First-principles data

MACE-MPA-0 (machine-learned potential) run on MnFePtPd9 in P3m1 finished: G_VRH = 62.69 GPa, modulus of elasticity (Hill average) = 166.4 GPa, C11 = 266.1 GPa, C12 = 119.2 GPa, C13 = 99.37 GPa, C33 = 278.7 GPa